[PET-MAD-S 1.6 (machine-learned potential)] ordered Hf0.5Zr0.5Se3, sheet: ΔHf = -1.2 eV atom⁻¹
[GGA-PBEsol] δ-Ni3Sb: ΔHf = -0.2 eV atom⁻¹ [experimental value: formation enthalpy -75.3 kJ/mol (δ)]
[GGA-PBE] cubic K2AgSbCl6: ΔHf = -1.2 eV atom⁻¹
[r2SCAN meta-GGA] AgTe2Se [I4/mmm]: ΔHf = 0.0 eV atom⁻¹
[LAK] tetragonal ordered Ti0.75Zr0.25O2 [P-42m, No. 111] (remark: doubtful: it includes the strain energy of another functional's geometry): ΔHf = -3.4 eV atom⁻¹
[PET-MAD-S 1.6 (machine-learned potential)] orthorhombic SnSeS [Imma, No. 74]: ΔHf = -0.5 eV atom⁻¹
[GGA-PBEsol] monoclinic CoNiGeSi [P2_1/m, No. 11]: ΔHf = -0.5 eV atom⁻¹
[PBE+D3(BJ)] As4S3Se3 [Cm]: ΔHf = -0.2 eV atom⁻¹
[MACE-MPA-0 (machine-learned potential)] trigonal ordered Al0.75Ga0.25Sb [P3m1, No. 156]: ΔHf = -0.2 eV atom⁻¹
[GGA-PBEsol] Ni2Ge [Pnma] (remark: doubtful: it includes the strain energy of another functional's geometry): ΔHf = -0.3 eV atom⁻¹ [experimental value: formation enthalpy -26.3 kcal/mol (298 K)]
[PBE+D3] monoclinic Bi2InSbTe6 [Pm, No. 6] (remark: doubtful: it includes the strain energy of another functional's geometry): ΔHf = -0.2 eV atom⁻¹
[MS2] monoclinic Ti2TaNbSi8 [Pm, No. 6] (remark: doubtful: it includes the strain energy of another functional's geometry): ΔHf = -0.3 eV atom⁻¹
[GGA-PBEsol] Ti2Sn2Te3SSe4, sheet (remark: doubtful: it includes the strain energy of another functional's geometry): ΔHf = -0.6 eV atom⁻¹
[GGA-PBE] HgZn2S2Se [P3m1]: ΔHf = -0.5 eV atom⁻¹
[GGA-PBE] monoclinic GaP3O9 [Cc, No. 9]: ΔHf = -2.1 eV atom⁻¹
[MACE-MPA-0 (machine-learned potential)] AuGaGeTe3Se [P1]: ΔHf = -0.2 eV atom⁻¹